Computed values

- CF3C(O)O* dissociation to CF3CO* + O* at the (211) surface of iridium: rev-vdW-DF2 C-O separation at the saddle point for the dissociating bond 1.90 Å, imaginary frequency of the transition state (magnitude, rigid slab) 255 1/cm, q_ads(TS), net Bader charge -0.99 e, ZPE difference between transition state and initial state -0.07 eV
- Ca-doped, O-deficient tetragonal Hf0.5Zr0.5O2 (P42/nmc) with Ca on 3.12% of cation sites and compensating vacancies on 1.56% of O sites, in-plane lattice fixed to the polar phase's (111) plane at -1% biaxial strain, most stable orientation of this phase, one Zr16Hf15CaO63 special quasirandom structure: r2SCAN+rVV10 (remark: this method missed its lab check; the tetragonal cell is distorted, and is tetragonal only on average) energy relative to the polar orthorhombic Pca2_1 film 29.0 meV per formula unit
- reaction Ru(CH3)Cp(CO)* → RuCp(CO)* + CH3* on Ru(0001): RPBE//rev-vdW-DF2 (remark: the top lies below the separated reactants or products) ETS − EIS, with the adsorbed reactant as initial state -0.02 eV
- antipolar orthorhombic (Pbca) ZrO2 with Al on 6.25% of the cation sites and compensating vacancies on 1.56% of the O sites, clamped to the polar phase's (111) plane at +2% biaxial strain, in its own lowest orientation, one quasi-random Zr30Al2O63 cell: r2SCAN+rVV10 (remark: not checked against measurements; the polar phase is strongly distorted) energy relative to the polar orthorhombic Pca2_1 film 36.1 meV per formula unit
- interfacial Cl in the Rh(111)/Ta-TaN(0001) coincidence interface (Ta-terminated TaN, WC structure type), 1 solute per 1.00 nm², 16:13 surface unit cell match, twist angle 13.9°, TaN strain 1.5% and 1.5%: DFT (r2SCAN) (remark: this method missed its lab check; an idealized interface, with no sites tried inside the TaN; the host has moments that may be an artifact; the conductor would break within itself first) Δ(2γ_int) per solute atom in the Rice-Wang model, solute on the TaN fracture surface (negative = embrittling) -5.94 eV, ΔW_sep (solute on the TaN fracture surface) -0.95 J m⁻²
- gaseous Zr(CH2tBu)Cl3, name: trichloro(neopentyl)zirconium: binary-encounter-Bethe (BEB) theory on Hartree-Fock orbitals with an ωB97M-V threshold (remark: not checked against measurements; Hartree-Fock's electronic state may differ from DFT's) maximum total electron ionization cross section σ_max 25.3 Å², electron kinetic energy at the ionisation cross-section peak (E_peak) 74 eV
- (21-33) twin boundary of hexagonal close-packed Re: RPBE (remark: not checked against measurements) W_sep 5.16 J m⁻²
- SiGe (F-43m) with In on 3.7% of the Si sites (8.7×10²⁰ cm⁻³), ordered alloy, periodic array of neutral dopants, at the undoped r2SCAN lattice, no spin-orbit coupling: DFT (r2SCAN) (remark: not checked against measurements) calculated EC − EV of the undoped host 0.774 eV